First-principles data

Rb2AlInBi2H2 (Pm)
functional: PBEsol+D3(BJ)
remark: doubtful: it includes the strain energy of another functional's geometry
ΔE_mix vs. P3m1 RbInBiH and P3m1 RbAlBiH: 0.772 meV/atom